Computed values

Formula; System; Method; Remark; Ni 2p3/2 BE shift from the substrate signal [eV]; Ni 2p3/2 core-level shift excluding final-state screening, relative to the same line of the substrate [eV]; Final-state (screening) contribution to the Ni 2p3/2 binding energy shift from the substrate line [eV]
bare NiSi (010) substrate (Pnma axes, b < a, c); "surface Ni atom (bonded to 5 Si, and to W of the adsorbate; 0.1 Å below the adsorbate-free surface's top heavy atom) beside reacted WCl6 (split into Cl4W (on Ni and Si) and 2 × Cl (on Si)), at a coverage of 0.89/nm²"; r²SCAN ΔSCF on r²SCAN+rVV10 geometries; "its lab check passed, but had no case like this; the thin slab distorts; the surface is metastable, as it has a lower form; other products may be lower"; -0.51; -0.38; -0.13